Computed values

We ran HSE03 on a freestanding sheet of SnZnSe2 (180°-twisted bilayer, Se-on-Se stacking) and found that its calculated band gap Eg is 0.97 eV.
When a freestanding sheet of BiSbTe3 (bilayer, parallel stacking, Te over Te) is calculated with HSE06@PBE, the calculated band gap Eg is 0.99 eV.
When HfZrSn2O8 in P21, monoclinic ((2,2) superlattice) is calculated with HSE06@PBE, the calculated band gap Eg is 4.42 eV.
When a freestanding sheet of GeBi2Te4 (two stacked monolayers, same orientation, tellurium above deeper-lying tellurium) is calculated with PBEsol, the calculated band gap Eg is 0.00 eV.
We ran HSE06 on a sheet of BiSbSe3 (two layers, turned 180°, Se over Se) and found that its calculated band gap Eg is 0.92 eV.
We ran rev-vdW-DF2 on a freestanding sheet of Bi2Te3 (180°-twisted bilayer, Te-on-Te stacking) and found that its calculated band gap Eg is 0.79 eV.
When Mo2W2S4Se3Te in Pm, monoclinic ((1,1) superlattice) is calculated with HSE06@PBE, the calculated band gap Eg is 1.24 eV.
When Mo6IrPt in Pm-3, cubic ((1,1) superlattice) is calculated with PBE, the calculated band gap Eg is 0.00 eV.
When CdNiO2 in P3m1 is calculated with HSE06, the calculated band gap Eg is 0.00 eV.
When ZnCdTe2 in P3m1 (2 + 2 superlattice) is calculated with HSE06@PBE, the calculated band gap Eg is 1.39 eV.
We ran HSE06@PBE on a freestanding sheet of InGaSSe (bilayer, one layer rotated by 180°, Se at the hollow site) and found that its calculated band gap Eg is 1.84 eV.
We ran PW91 on Y2TaNbO8 in P1, triclinic ((2,2) superlattice) and found that its calculated band gap Eg is 2.82 eV.
We ran PBE on Mo2W2SeTe7 in Pm, monoclinic ((2,2) superlattice) and found that its calculated band gap Eg is 0.70 eV.
When In2PSb in R3m, rhombohedral is calculated with revTPSS, the calculated band gap Eg is 0.00 eV.
When a freestanding sheet of AsSbSe2Te (bilayer, parallel stacking, Se over Se) is calculated with HSE03, the calculated band gap Eg is 0.81 eV.
We ran HSE06 on a freestanding sheet of BiSbSTe2 (bilayer, parallel stacking, Te over Sb) and found that its calculated band gap Eg is 0.86 eV.
When Sr2HfTaO6 in P4/mmm, tetragonal ((1,1) superlattice) is calculated with PBE, the calculated band gap Eg is 0.00 eV.
We ran PBEsol on TiAlW4 in Cmme (2 + 2 superlattice) and found that its calculated band gap Eg is 0.00 eV.
When a sheet of SnSe2 (two layers, turned 180°, Se over Se) is calculated with HSE06@PBE, the calculated band gap Eg is 1.33 eV.
When Al2AsP in P3m1 (4 + 4 superlattice) is calculated with PBEsol, the calculated band gap Eg is 1.35 eV.
We ran HSE06 on Pb2STe in Pm and found that its calculated band gap Eg is 0.91 eV.
We ran PBE+D3(BJ) on a freestanding sheet of TlGaSeTe (bilayer, one layer rotated by 180°, Te directly above Ga) and found that its calculated band gap Eg is 0.00 eV.
When Cd4AsPCl2 in Pm, monoclinic ((1,1) superlattice) is calculated with PBE, the calculated band gap Eg is 0.00 eV.
We ran r²SCAN on W2VCrN4 in P2/m, monoclinic ((1,1) superlattice) and found that its calculated band gap Eg is 0.00 eV.
We ran PBE on Pt3Sb in I4/mmm and found that its calculated band gap Eg is 0.00 eV.
When anatase HfO2 is calculated with GW (G0W0@PBEsol), the calculated band gap Eg is 6.50 eV. As measured, HfO2 (amorphous) has a band gap of 5.7 eV (electron energy loss spectroscopy).
When Al3P2As in Cm, monoclinic is calculated with PBE0@PBE, the calculated band gap Eg is 3.10 eV.
We ran HSEsol on AlInN2 in R-3m, rhombohedral and found that its calculated band gap Eg is 2.79 eV. Experimentally, Al0.5In0.5N (alloy, wurtzite, P63mc) has an optical gap of 2.56 eV (film, sputtered on sapphire, degenerate n-type 10^20-10^21 cm-3, Burstein-Moss shifted).
When A15 Mo3Ir is calculated with SCAN, the calculated band gap Eg is 0.00 eV. Experiment gives it a band gap of 0 eV (a metal, no gap).
When a sheet of NiSO is calculated with LDA, the calculated band gap Eg is 0.28 eV.
We ran r2SCAN+D3(BJ) on a freestanding sheet of InGaS2 (bilayer, parallel stacking, S over S) and found that its calculated band gap Eg is 1.99 eV.
We ran HSE06 on HfZrVN3 in P3m1, trigonal (remark: doubtful) and found that its calculated band gap Eg is 0.00 eV.